Compound; Symmetry; Method; Interband ε2 (0.5 eV); Interband ε2 (0.75 eV); Interband ε2 (1 eV); Interband ε2 (1.25 eV); Interband ε2 (1.5 eV); Interband ε2 (2 eV)
CaIr₄Mg₈; I4/mmm, No. 139; r²SCAN; 72; 43; 25; 16; 14; 12